Computed values

Q: What does DFT (r2SCAN) give for an O atom (bonded to 1 Ga and 3 Zn; 3.24 Å from the defect) at an O vacancy holding two H (charge +2; as one H on metal and a hydroxyl; the missing O was bonded to 3 In and 1 Zn; nearest metals In at 2.0 Å, In at 2.3 Å, In at 2.4 Å, Zn at 2.4 Å and Zn at 3.0 Å) in InGaZnO₄ in the amorphous phase (remark: not checked against measurements; a learned potential made the glass; without the cell's charged background, about 0.2 eV higher per unit of positive charge; with the core hole its sign may differ)?
A: The initial-state O 1s core-level binding energy shift relative to the O average in the defect-free film is 0.51 eV and the O 1s binding energy shift without final-state effects, relative to the same atom in the absence of the defect is 0.07 eV.